First-principles data

| crystal | case | method | remark | result |
|---|---|---|---|---|
| aqueous cleavage of the Si-C bond of Si(OH)3-CH2OH (a cluster model of a low-k film, as made or after a plasma) by OH⁻ | 3 additional explicit H₂O, etchant at 1 mol L⁻¹, associative reaction path | LC-ωPBE-D3(BJ)/SMD//B3LYP-D4 | this method missed its lab check; the change with temperature is unreliable | common logarithm of the transition-state theory (TST) rate per bond per second in 1 molar etchant at 80 °C -6.7 |
| aqueous-phase scission of the silicon–oxygen bond in Si(OH)2F-OSiH3 (a molecular model for SiO2) by H2SO4 | 1 M pre-complexed etchant, +3 explicit H2O, associative route | ωB97M-V/C-PCM//B3LYP-D4 | this method missed its lab check; the change with temperature is unreliable | log10 k (Eyring, per bond, k in s⁻¹, 80 °C, 1 M preassociated etchant) -0.2; log10 k (Eyring, per bond, k in s⁻¹, 160 °C, 1 M preassociated etchant) 0.2 |